Q: What does optB86b-vdW give for Lu4SiGe3S4 in I-42m (remark: doubtful: it includes the strain energy of another functional's geometry)?
A: The excess enthalpy over a mechanical mixture of P4/nmm LuGeS and P4/nmm LuSiS is 3.935 meV/atom.